According to PBE+D3(BJ), Nb2W2SSe7 [P3m1] (external pressure of 4 GPa) has a computed bandgap energy of 0.00 eV. According to DFT (PBE), TiO2 [P42/nmc] (on the lattice of ZrO2) has a computed bandgap energy of 1.71 eV. As measured, unstrained TiO2 (anatase, I41/amd) has a band gap of 3.2 eV (bulk value). According to WC, Ba2NbSnO6 [I4/m] has a computed bandgap energy of 0.00 eV. According to optB88-vdW, InAgO [Pma2] has a computed bandgap energy of 0.00 eV. According to HSE06@PBE, CdZn5SeTe5 [P3m1] has a computed bandgap energy of 1.21 eV. At the HSE03 level, Ge2N2O [Cmc21] (ε_biax = +3% in the (001) plane, all other strains zero) shows a computed bandgap energy of 3.22 eV. At the DFT (PBE) level, Y2ScNbO7 [Cm] ((010) biaxial strain, ε = +1.2%) shows a computed bandgap energy of 4.15 eV. According to GLLB-SC, Ge2STe [Cm] has a computed bandgap energy of 0.84 eV. According to HSE03, Zr3Sn3N8 [Imm2] has a computed bandgap energy of 1.77 eV. According to DFT-LDA, a 2D sheet of SnS (tin monosulfide) has a computed bandgap energy of 1.23 eV. According to PBE0, Al6PAs2Sb3 [P3m1] has a computed bandgap energy of 1.73 eV. According to HSE06 hybrid DFT, Al2PAs [R3m] ((0001) biaxial strain, ε = -3%) has a computed bandgap energy of 1.70 eV.